At the GGA-PBE level, HfSiO4 (Cmmm) shows a calculated band gap of 1.80 eV. As measured, HfSiO4 (amorphous) has a band gap of 6.0 eV.
According to GGA-PBEsol, ordered AlAs0.25P0.75 (P-43m) has a density of 2.719 g/cm³, a mean distance to the nearest neighbour of 2.385 Å, a lattice constant a of 5.522 Å, a mean distance from As to its 4 nearest neighbours of 2.433 Å and a mean distance from P to its 4 nearest neighbours of 2.378 Å.